Compound  Case  Theory  Remark  Thermochemical reaction threshold ΔE(0 K) [eV]
O⁻ formation from gaseous WOCl4(C2H4) by electron-induced ion-pair dissociation, leaving WCl4(C2H4)⁺  -  r2SCAN-D4//ωB97X-D3(BJ)  not checked against measurements  12.38
gas-phase negative ion formation via e⁻ + GeHF2Cl → GeHF2⁻ + Cl  -  PBE0-D3(BJ)//ωB97X-D3(BJ)  not checked against measurements  1.51
gas-phase ion-pair formation e⁻ + n-C3F7OCH3 → n-C3F7⁻ + OCH3⁺ (rearranged) + e⁻  parent molecule: heptafluoropropyl methyl ether  r2SCAN-D4//ωB97X-D3(BJ)  not checked against measurements  9.62
gas-phase DI process e⁻ + SiCl2(NiPr2) → 2e⁻ + SiCl2⁺ + NiPr2  -  B2GP-PLYP-D3(BJ)//ωB97X-D3(BJ)  not checked against measurements  11.77
gas-phase negative ion formation via e⁻ + NbOBr3 → NbOBr2⁻ + Br  -  ωB97M-V//ωB97X-D3(BJ)  not checked against measurements  1.28
gas-phase dissociative ionization e⁻ + SiMe2F(NHSiMe3) → SiMe2F⁺ + NHSiMe3 + 2 e⁻  -  r2SCAN-D4//ωB97X-D3(BJ)  not checked against measurements  11.67
gas-phase DI process e⁻ + CoF(NH2) → 2e⁻ + CoF⁺ + NH2  -  CCSD(T)//ωB97X-D3(BJ)  not checked against measurements  12.27
the gas-phase ion-pair formation e⁻ + ZrHF2 → ZrHF⁺ + F⁻ + e⁻  -  r2SCAN-D4//ωB97X-D3(BJ)  not checked against measurements  10.74
H⁻ formation from gaseous GeH2(CO) by electron-induced ion-pair dissociation, leaving GeH(CO)⁺  -  CCSD(T)//ωB97X-D3(BJ)  not checked against measurements  9.71
gas-phase reaction e + HfF3Cl → HfF2Cl + F⁺ + 2e  -  ωB97M-V//ωB97X-D3(BJ)  not checked against measurements  24.34
reaction IrCl2Br2(g) + e⁻ → IrClBr2(g) + Cl⁻(g)  -  B2GP-PLYP-D3(BJ)//ωB97X-D3(BJ)  not checked against measurements; a ground state's spin is unsure  -1.16
the gas-phase ion-pair formation e⁻ + BOF → BO⁺ + F⁻ + e⁻  -  r2SCAN-D4//ωB97X-D3(BJ)  not checked against measurements  16.76